We ran r²SCAN on Ba3Mn2O3S4 (P63) (on the lattice of Ba3V2O3S4) and found that its net moment is 0.5 μB/atom.
We ran DFT-LDA on GaMnIr2 (P4/mmm) (spins up-up-down) and found that its density of states within about 0.4 eV of the Fermi level is 0.532 states/eV per atom, its spin polarisation near the Fermi level is 18.94 %, its largest spin moment on one atom is 3.316 μB and its energy relative to the parallel start is 24.95 meV per Mn atom.
We ran PET-OMat-S (machine-learned potential) on FeHf₂Ga₂ intermetallic (P4/mbm, tetragonal) and found that its energy of formation is -0.3 eV/atom.
We ran BEEF-vdW on W2MoNi (Fm-3m) (remark: without LO-TO splitting) and found that its top optical phonon is 220 cm-1.
When the iron molybdenum fluoride FeMoF₆ (R-3, rhombohedral) (lattice fixed to that of CuMoF₆) is calculated with GGA-PBEsol, the density of states within about 0.2 eV of the Fermi level is 1.563 states/eV per atom, the spin polarisation near the Fermi level is 5.86 % and the largest spin moment on one atom is 3.746 μB.
We ran r²SCAN on Ba₂SnAl intermetallic (R3m, rhombohedral) (remark: doubtful) and found that its density of states within about 0.2 eV of the Fermi level is 0.692 states/eV per atom and its mean Fermi velocity is 3.517 10⁵ m/s.
When V₅Ga₄ intermetallic (I4/mmm, tetragonal) is calculated with GGA-PBEsol, the calculated band gap is 0.0 eV.
We ran HISS on Zn₃Hg₂STe₄ (R3m, rhombohedral) (lattice fixed to that of Cd₃Hg₂STe₄) and found that its calculated band gap is 0.7 eV.